Computed values

* clean TiN(100) surface, reaction Ru(tmm)(CO)3 → Ru(tmm)(CO)2* + CO* (Ru(tmm)(CO)3 = tricarbonyl(trimethylenemethane)ruthenium) at a full inhibitor layer of benzaldehyde (bound by benzaldehyde → benzaldehyde*; 2.2 per nm²), less one molecule per cell,, at a gas pressure of 10 Pa, in a 1.78 nm² simulation cell: transition-state theory on r2SCAN+rVV10 (remark: not checked against measurements; a higher saddle may lie on the way; from a constrained structure, not a true saddle; with estimated vibrations) Arrhenius activation energy E_a with the adsorbed state as initial state, T = 250 °C 0.74 eV, log10 of the frequency factor for reaction of the adsorbed molecule in s⁻¹ at 250 °C 13.1, log10 k_fwd (k_fwd in s⁻¹, adsorbed reactant) at 250 °C 5.9, log10(k_rev/s⁻¹) at 250 °C 6.3, lg(r_f / s⁻¹) per site, reverse reaction excluded, T = 250 °C 0.9
* a-HfO2 with an OH site density of 6.7 sites/nm², reaction O-H* + HfCl4 → O-HfCl3* + HCl at a full inhibitor layer of dichlorodimethylsilane (bound by SiMe2Cl2 + H* → SiC2H6Cl* + HCl; 3.3 per nm²), at a gas pressure of 10 Pa, in a 1.19 nm² simulation cell: transition-state theory on optB88-vdW//r2SCAN+rVV10 (remark: not checked against measurements; one patch of a glass that a learned potential made; with estimated vibrations) Arrhenius activation energy E_a with the adsorbed state as initial state, T = 250 °C 2.10 eV, log10 k_fwd (k_fwd in s⁻¹, adsorbed reactant) at 250 °C -7.1, log10(k_rev/s⁻¹) at 250 °C -1.2, Arrhenius desorption energy E_des of the gaseous product, T = 250 °C 0.22 eV, log10 k in s⁻¹ for the product desorption step at 250 °C 12.1, log10 of the reaction probability per impingement at T = 250 °C -17.5
* bare Mo(110), reaction Mo(CO)6 → Mo(CO)5* + CO* at a full inhibitor layer of 3-hexyne (bound by hexyne → C6H9* + ½ H2; 3.3 per nm²), less one molecule per cell,, 1.54 nm² cell, gas at 10 Pa: transition-state theory on r2SCAN+rVV10 (remark: not checked against measurements; from a constrained structure, not a true saddle; other bonds change too; the inhibitors move aside, over an unknown barrier; the top may be a constrained point on the way into the layer; with estimated vibrations) log10 of the net rate per site in s⁻¹ at 150 °C, ignoring competing reactions 4.0, log10 of the net rate per site in s⁻¹ at 250 °C, ignoring competing reactions 2.9, log10 of the net rate per site in s⁻¹ at 350 °C, ignoring competing reactions 2.0
* bare W(110) surface, reaction Hf(NMe2)4 → C8H23HfN4* + H* (by C-H scission; Hf(NMe2)4 = tetrakis(dimethylamido)hafnium) at a full inhibitor layer of (dimethylamino)dimethyl(3,3,3-trifluoropropyl)silane (bound by SiMe2(C2H4CF3)(NMe2) → SiC6H13NF3* + CH3*; 1.3 per nm²), A = 1.48 nm² per cell: rev-vdW-DF2//r2SCAN+rVV10 (remark: not checked against measurements; the inhibitors move aside, over an unknown barrier) reaction energy to the adsorbed products, relative to the separated reactants -0.83 eV
* bare Ru(0001) surface, tricarbonyl(trimethylenemethane)ruthenium adsorbed on a full inhibitor layer of (3-aminopropyl)triethoxysilane (bound by APTES → SiC9H22NO3* + ½ H2; 1.3 per nm²), less one molecule per cell,, A = 1.57 nm² per cell: transition-state theory on optB88-vdW//r2SCAN+rVV10 (remark: not checked against measurements; with estimated vibrations) Arrhenius activation energy of molecular desorption at 250 °C 0.91 eV, lg(k_des/s⁻¹), molecular desorption, T = 150 °C 7.3, lg(k_des/s⁻¹), molecular desorption, T = 250 °C 9.4, lg(k_des/s⁻¹), molecular desorption, T = 350 °C 10.8
* H/Si(100)-(2×1) at one H per dimer atom, reaction MoO2(acac)2 → MoC10H14O5* + O* (MoO2(acac)2 = bis(acetylacetonato)dioxomolybdenum), A = 2.36 nm² per cell: optB88-vdW//r2SCAN+rVV10 (remark: r2SCAN+rVV10 missed its lab check on barriers) activation energy from the adsorbed state 0.59 eV, transition-state level, with the zero of energy at the separated reactants -0.42 eV
* a-SiO2 with an OH site density of 4.1 sites/nm², reaction O-H* + AlHMe2 → O-AlHMe* + CH4 (AlHMe2 = hydridodimethylaluminium) at a full inhibitor layer of (dimethylamino)trimethylsilane (bound by SiMe3(NMe2) + H* → SiC3H9* + C2H7N; 2.8 per nm²), less one molecule per cell,, A = 1.45 nm² per cell: r2SCAN+rVV10 (remark: one patch of a glass that a learned potential made; the slab has a lower form) Bader charge of the reacting H atom at the transition state 0.55 e, Bader charge of the reacting Al atom at the transition state 2.40 e, Bader charge of the reacting C atom at the transition state -0.67 e
* bare Cu(111) surface, reaction HfCl4 → HfCl3* + Cl* at a full inhibitor layer of butylsilane (bound by SiH3(nBu) → SiC4H11* + ½ H2; 6.1 per nm²), at a gas pressure of 10 Pa, in a 1.48 nm² simulation cell: transition-state theory on optB88-vdW//r2SCAN+rVV10 (remark: not checked against measurements; a surface atom is drawn up, over an unknown barrier; from a constrained structure, not a true saddle; with estimated vibrations) Arrhenius activation energy E_a with the adsorbed state as initial state, T = 250 °C 4.80 eV, log10 k_fwd (k_fwd in s⁻¹, adsorbed reactant) at 250 °C -33.5, log10 of the reaction probability per impingement at T = 250 °C -46.7
* amorphous MoO3 with 4.1 OH per nm² (a model of molybdenum's native oxide), bis(ethylcyclopentadienyl)ruthenium adsorbed on a full inhibitor layer of aniline (bound by aniline + OH* → C6H6N* + H2O; 2.7 per nm²), less one molecule per cell,, 1.46 nm² cell, gas at 10 Pa: transition-state theory on r2SCAN+rVV10 (remark: not checked against measurements; one patch of a glass that a learned potential made; with estimated vibrations) log10 θ_eq of the intact molecule at 250 °C, neglecting reactions -5.9
* β-Si3N4(0001) with 6.0 OH and 6.0 NH per nm², carrying the product of O-H* + Ru(EtCp)(dmpd) → O-Ru(EtCp)* + Hdmpd, reaction Ru(EtCp)* + H2 → RuH* + EtCpH, A = 1.50 nm² per cell: optB88-vdW//r2SCAN+rVV10 (remark: not checked against measurements; a structure isn't fully relaxed; the reference surface relaxed to a lower form; the slab has a lower form) energy of the separated products relative to the separated reactants 3.63 eV, gaseous product desorption energy 3.46 eV